formula  space group  system  method  vibrational energy ħω of Cl in the fixed host (lowest of three modes) [meV]  vibrational energy ħω of Cl in the fixed host (middle of three modes) [meV]  vibrational energy ħω of Cl in the fixed host (highest of three modes) [meV]
V2AlC  P63/mmc  interstitial Cl, most stable site, Cl next to 3 Al and 2 V  r2SCAN  37  37  50